First-principles data

* monoclinic ordered Mg0.25Cd0.75S0.25Se0.75 (Cm), (010) surface, 8.5 Å thick layer: DFT (r2SCAN) valence band maximum below the vacuum level 6.27 eV
* CuMoO4-III (P-1), (010) surface, 14.5 Å film: DFT (r2SCAN) (remark: not the ground state) CBM depth below vacuum 6.19 eV
* orthorhombic Al2Zr5Sb (Fmmm), substitutional tin impurity at the antimony site, 1/4 substitution: optPBE-vdW average DOS within approximately ±0.4 eV of the Fermi level 1.173 states/eV per atom
* MnFe3Ni (R3m), (11-20) surface, 6.1 Å film: DFT (PBEsol) (remark: doubtful) specific surface energy 3.03 J/m²
* hexagonal Al7Cu2Ag5 (P-6m2), substitutional silicon impurity at the aluminum site (site 1 of 4), 14.3% Si-doped: DFT (r2SCAN) (remark: doubtful: the cells may differ in a second way, such as a distortion that only some of them made, so their differences needn't come from the stated change) average DOS within approximately ±0.4 eV of the Fermi level 0.231 states/eV per atom
* orthorhombic Bi2La3Te (Immm), (100) surface, 9.2 Å thick layer: r2SCAN+D3(BJ)-ATM+SOC average DOS within approximately ±0.2 eV of the Fermi level 0.588 states/eV per atom
* trigonal AlNi4Hf2Mg (P-3m1), (11-20) surface, 10.3 Å thick layer: DFT (r2SCAN) average DOS within approximately ±0.2 eV of the Fermi level 0.647 states/eV per atom
* TiSn3S2Se6, sheet: DFT (r2SCAN) valence band maximum below the vacuum level 6.26 eV
* K3Ag3Sb2 (R-3m): hybrid DFT (HSE06) a-axis length 6.239 angstrom, c-axis lattice parameter 22.85 angstrom, mass density 4.428 g/cm^3, mean nearest-neighbour distance 3.088 angstrom, Sb–neighbour distance averaged over the 3 closest atoms 2.721 angstrom
* triclinic Al4Zn4Ag3 (P-1), neutral interstitial hydrogen, 33-atom simulation cell: HISS average DOS within approximately ±0.4 eV of the Fermi level 0.234 states/eV per atom
* tetragonal SnS2 (P4_2/nmc): DFT (LDA) single-crystal elastic constant C44 16.04 GPa, Poisson's ratio from the Hill-averaged bulk and shear moduli 0.298
* Y2CF2, (11-20) surface slab, film thickness ~7 Å, plane indexed on the ordered lattice: hybrid DFT (HSE06) valence band maximum below the vacuum level 3.32 eV